First-principles data

| Compound | Space group | Case | Method | Remark | Result |
|---|---|---|---|---|---|
| CuAl<sub>2</sub> | I4/mcm | substitutional Pd impurity at the Cu site (Pd<sub>Cu</sub>) | PBEsol | not checked against measurements | formation energy relative to that of Pd's most stable site (extreme Cu-rich limit, where a native defect costs no energy) 0.00 eV; formation energy relative to that of Pd's most stable site (extreme Al-rich limit, where a native defect costs no energy) 0.00 eV; formation energy relative to that of Pd's most stable site (chemical potentials midway between their two extremes) 0.00 eV |
| TiSi<sub>2</sub> | Fddd | substitutional Pd impurity at the Si site (Pd<sub>Si</sub>), axes labelled so that c > b > a | r²SCAN | not checked against measurements | formation energy relative to that of Pd's most stable site (extreme Ti-rich limit, where a native defect costs no energy) 0.00 eV; formation energy relative to that of Pd's most stable site (extreme Si-rich limit, where a native defect costs no energy) 4.20 eV; formation energy relative to that of Pd's most stable site (chemical potentials midway between their two extremes) 1.46 eV |
| RuAl | Pm-3m | substitutional Pd impurity at the Ru site (Pd<sub>Ru</sub>) | RPBE | not checked against measurements | formation energy relative to that of Pd's most stable site (extreme Ru-rich limit, where a native defect costs no energy) 0.00 eV; formation energy relative to that of Pd's most stable site (extreme Al-rich limit, where a native defect costs no energy) 0.00 eV; formation energy relative to that of Pd's most stable site (chemical potentials midway between their two extremes) 0.00 eV |
| NiAl | Pm-3m | substitutional Pd impurity at the Ni site (Pd<sub>Ni</sub>) | r²SCAN | not checked against measurements | formation energy relative to that of Pd's most stable site (extreme Ni-rich limit, where a native defect costs no energy) 0.09 eV; formation energy relative to that of Pd's most stable site (extreme Al-rich limit, where a native defect costs no energy) 0.00 eV; formation energy relative to that of Pd's most stable site (chemical potentials midway between their two extremes) 0.00 eV |